First-principles data

Calculations on the Sb knock-on in antimony telluride (Sb₂Te₃) (tetradymite structure, bonded to 6 Te, 140-atom cell at 0 K, at r2SCAN+rVV10's lattice, kicked about 3° off [10-10], 42° from pointing at a bonded neighbour, on a line that passes 2.1 Å from the Te atom 2.4 Å ahead, one trajectory after a recoil of 9.95 eV) with PBEsol on r2SCAN geometries (remark: not checked against measurements) yield an excess energy of the relaxed damaged cell over the undamaged cell of 1.01 eV.